{"compound": "a-InGaZnO4 obtained at a quenching rate of 270 K ps⁻¹", "system": "O atom (bonded to 2 Ga and 1 Zn; 3.09 Å from the defect) at an O vacancy holding one H (charge +1; as H on metal; the missing O was bonded to 2 In, 1 Ga and 1 Zn; nearest metals Ga at 1.8 Å, Zn at 2.2 Å, In at 2.6 Å, In at 2.8 Å and Ga at 3.3 Å)", "method": "LAK on r²SCAN geometries", "remark": "such values missed their lab check; a learned potential made the glass", "C_Q(¹⁷O) [MHz]": 4.93}